Computed values

## AlRhSc$_{2}$ (space group #123)
DFT (r2SCAN) results
shortest Sc–Al distance: 2.85 Å
shortest Sc–Rh distance: 2.85 Å

## Zr4AuC2P (space group P-6m2)
DFT (r2SCAN) results
shortest Zr–C distance: 2.34 Å
shortest Zr–P distance: 2.65 Å
shortest Zr–Au distance: 2.92 Å

## SnPtLaH$_{2}$ (space group #194)
DFT (r2SCAN) results
shortest Pt–H distance: 1.70 Å
shortest Sn–H distance: 2.63 Å
shortest La–H distance: 2.71 Å

## Sn$_{4}$Mg$_{3}$CaBa$_{2}$ (space group #115)
DFT (r2SCAN) results
shortest Mg–Sn distance: 2.80 Å
shortest Ca–Sn distance: 3.08 Å
shortest Ba–Mg distance: 3.77 Å